Calculated properties

At the rev-vdW-DF2//r2SCAN+rVV10 level, the etch step *RuF3 + *F → RuF4(g) (the Ru is an adatom, and takes F from the terrace) on Ru(0001) with 1.0×10¹⁴ cm⁻² F adsorbed on the terrace (A = 1.01 nm² per surface cell) (remark: not checked against measurements; the open-shell product is less sure) shows a reaction energy (to the separated products) of 4.49 eV.
At the r2SCAN+rVV10//rev-vdW-DF2 level, the surface reaction Al(CH<sub>3</sub>)<sub>3</sub>F(ads) + MoOF<sub>3</sub>(ads) → Al(CH<sub>3</sub>)<sub>2</sub>F(ads) + MoO(CH<sub>3</sub>)F<sub>3</sub>(ads) on Mo(110) (remark: this method puts whole depositions too far uphill; a pose with a barely broken bond is lower) shows a reaction energy (each species adsorbed separately) of -0.44 eV.
According to rev-vdW-DF2//r2SCAN+rVV10, the reaction N-H* + MoCl5 → N-MoCl4* + HCl on TiN(111) fully covered by NH groups sitting where the next N atoms would be (slab cell with a surface area of 0.93 nm²) (remark: not checked against measurements) has a reaction energy (from the separated reactants to the adsorbed products) of -0.41 eV, a reaction energy (from the separated reactants to the separated products) of -0.15 eV, a reaction energy (from the separated reactants to the separated products, with the surface annealed) of -1.87 eV and a desorption energy of the gaseous product of 0.26 eV.
At the r2SCAN+rVV10 level, the reaction O-H* + HfCp2Cl2 → O-Hf(C5H5)Cl2* + CpH (HfCp2Cl2 = dichlorobis(cyclopentadienyl)hafnium) at a full inhibitor layer of acetic acid (bound by AcOH + OH* → C2H3O2* + H2O; 3.4 per nm²) on amorphous SiO<sub>2</sub> with 4.1 OH per 100 Å² of surface (slab cell with a surface area of 1.45 nm²) (remark: not checked against measurements; one patch of a glass that a learned potential made; the slab has a lower form) shows a reaction energy (from the separated reactants to the separated products) of -0.28 eV.
According to rev-vdW-DF2//r2SCAN+rVV10, the etch step (*Si)2(*SiH)GeH + HCl(g) → (*Si)(*SiH)GeHCl + *SiH (HCl breaking the Ge-Si back bond; Ge in place of the reacting Si atom) on (2×1)-reconstructed Si(100) carrying one H on every dimer atom (A = 1.18 nm² per surface cell) (remark: not checked against measurements) has a reaction energy (from the separated reactants to the product) of 0.11 eV.